[r2SCAN+U shifted to the HSE06 gap] Fr2NaCeF6 (space group Fm-3m): static refractive index n(0) = 1.54, ε_∞ = 2.36, refractive index at a wavelength of 589 nm = 1.55, Abbe value = 80, direct-transition absorption onset at α = 1 × 10⁴ cm⁻¹ = 5.63 eV, calculated blueshift of the absorption onset from the bandgap = 1.53 eV